Computed values

With HSE06+D3(BJ), we obtain for a lead dopant on an indium site (Pb$_{In}$) (site 2 of 7) in In$_{7}$GaSe$_{6}$S$_{2}$ [P3m1] (1/21 substitution) (remark: doubtful: it includes the strain energy of another functional's geometry) a substitution energy of 1.65 eV.

With DFT-PBEsol, we obtain for a selenium dopant on a phosphorus site (Se$_{P}$) in PdWP$_{2}$ [P6$_{3}$/mmc] (1/16 substitution) a substitution energy of 0.64 eV.

With r²SCAN+rVV10, we obtain for Ge substituting for Co in CuCoGaO4 [Imma] (1 in 4) (remark: not the ground state) a substitution energy of -1.80 eV.

Calculations on a niobium dopant on a tantalum site (Nb$_{Ta}$) in copper(II) tantalate (CuTa$_{2}$O$_{6}$) [Imm2] (1/8 substitution) with DFT-PBEsol yield a substitution energy of 0.66 eV.

Calculations on a chromium dopant on a manganese site (Cr$_{Mn}$) in MnBiVO$_{5}$ [P1] (1/4 substitution) with DFT-HSE06 yield a substitution energy of 0.03 eV.

With MACE-MPA-0 (machine-learned potential), we obtain for an yttrium dopant on a zirconium site (Y$_{Zr}$) in ZrTiIr [C2/m] (1/12 substitution) a substitution energy of 0.59 eV.

With optB88-vdW, we obtain for a calcium dopant on a silver site (Ca$_{Ag}$) in AgZn$_{2}$GaO$_{4}$ [I$\bar{4}$2m] (1/4 substitution) (remark: doubtful: it includes the strain energy of another functional's geometry) a substitution energy of -5.17 eV.

Calculations on Sb substituting for Sn (site 1 of 4) in Ba2Ga3Sn5 [C222] (1 in 15) with optB88-vdW (remark: doubtful: it includes the strain energy of another functional's geometry) yield a substitution energy of -0.23 eV.

Calculations on a germanium dopant on an aluminum site (Ge$_{Al}$) in CaAu$_{8}$Al$_{4}$ [C2/m] (1/8 substitution) with DFT-PBEsol yield a substitution energy of 1.18 eV.

With DFT-HSE06, we obtain for a tellurium dopant on a selenium site (Te$_{Se}$) in Y$_{3}$Se$_{2}$ [P$\bar{3}$m1] (1/14 substitution) a substitution energy of 1.12 eV.

Calculations on a sulfur dopant on a phosphorus site (S$_{P}$) in SrPdP [P6$_{3}$/mmc] (1/8 substitution) with DFT-r2SCAN (remark: doubtful) yield a substitution energy of -0.96 eV.

Calculations on a ruthenium dopant on a silver site (Ru$_{Ag}$) in orthorhombic silver aluminium oxide (1/8 substitution) with SevenNet-0 (machine-learned potential) yield a substitution energy of 2.23 eV.

Calculations on a bismuth dopant on a titanium site (Bi$_{Ti}$) in tetragonal dimagnesium titanate (1/4 substitution) with DFT-r2SCAN yield a substitution energy of 8.34 eV.

With DFT-r2SCAN, we obtain for Ga substituting for Zn in LiNbO3-type ZnGeO3 [R3c] (1 in 8) a substitution energy of 0.74 eV.

Calculations on a fluorine dopant on a nitrogen site (F$_{N}$) (site 2 of 2) in Ta$_{5}$CN$_{4}$ [P$\bar{6}$m2] (1/16 substitution) with PET-MAD-S 1.6 (machine-learned potential) yield a substitution energy of 1.92 eV.

Calculations on a niobium dopant on a palladium site (Nb$_{Pd}$) in A15 V$_{3}$Pd (1/8 substitution) with SevenNet-0 (machine-learned potential) yield a substitution energy of 1.39 eV.